First-principles data

the vanadium cobalt silicide VCoSi (No. 62) was studied in r²SCAN, where its calculated lowest direct bandgap equals 0.18 eV.

Within r²SCAN+U, the copper gold fluoride CuAu<sub>2</sub>F<sub>8</sub> (No. 14) is found to have an Au quadrupolar coupling constant C<sub>Q</sub> (absolute value) of 373 MHz and a highest-frequency Au NQR line of 187 MHz.

C<sub>9</sub>H<sub>6</sub>N<sub>2</sub>O<sub>2</sub>S (No. 2) was studied in r²SCAN+rVV10 shifted to the HSE06 gap, where its Abbe value equals 7.4.

Within r²SCAN shifted to the HSE06 gap, PtAu(SO<sub>4</sub>)<sub>2</sub> (No. 12) is found to have a refractive index n (λ = 589 nm) of 1.27.

Magnesium substituting for indium in silver indium aluminum oxide Ag<sub>2</sub>InAlO<sub>4</sub> (No. 164) (in equilibrium with the phases into which the crystal would decompose) was studied in r²SCAN with HSE06 band edges, where its E<sub>form</sub> at the VBM (q = 0) equals 0.82 eV and its E<sub>form</sub> at the VBM (q = -1) equals 0.99 eV.

SrFeGe3 (I4mm) was studied in r²SCAN with spin–orbit coupling, where its MCA constant equals -1.24 MJ/m³ and its MCA energy equals -0.77 meV per magnetic atom.

Within r²SCAN, the 197Au Mössbauer spectrum of Ni-Au-Ga compound NiAuGa<sub>4</sub> (No. 123) is found to have a QS(Au) of -1.43 mm/s, an electric field gradient V<sub>zz</sub> at Au of -13.5 ×10²¹ V/m² and a gold electric field gradient (EFG) asymmetry parameter of 0.00.

The neutral zirconium vacancy in Zr<sub>3</sub>AlC<sub>2</sub> MAX phase (site 4f at 1/3 2/3 0.13, Zr-rich) was studied in r²SCAN (remark: ends as Al on Zr's site beside a vacancy of Al), where its formation energy equals 4.12 eV.

the chromium rhodium selenide CrRhSe<sub>4</sub> (No. 12) was studied in r²SCAN with spin–orbit coupling, where its MCA constant equals 0.13 MJ/m³ and its MCA energy equals 0.097 meV per magnetic atom.

Within r²SCAN with spin–orbit coupling, silver permanganate (No. 14) (remark: The undoped crystal's own electrons and holes change the coefficient by 10 μV/K or more up to 10¹⁸ per cm³ at 600 K and up to 10²⁰ at 900 K, and the second set's often at heavier doping and lower temperature too. Those values hang on the gap, and on giving electrons and holes the same relaxation time. r2SCAN usually makes a gap too narrow. HSE06 gives these bands a gap of 1.41 eV) is found to have an intrinsic conductivity normalised by the scattering time τ along the axis of highest σ at 300 K of 8.2e-06 ×10¹⁸ per Ω m s, an undoped σ/τ along the second-best conducting axis at 300 K of 3.6e-06 ×10¹⁸ per Ω m s and an electrical conductivity divided by relaxation time (undoped, third-best conducting axis, 300 K) of 1e-06 ×10¹⁸ per Ω m s.

the lanthanum tin oxide LaSnO (No. 129) was studied in r²SCAN, where its fraction of daylight transmitted by a 10-nm-thick film equals 36 %.

Within r²SCAN with HSE06 band edges, interstitial titanium in normal spinel magnesium orthotitanate (No. 227) (in the growth that favours it most) is found to have an E<sub>form</sub> at the VBM (q = +1) of -1.17 eV and an E<sub>form</sub> at the VBM (q = 0) of 3.69 eV.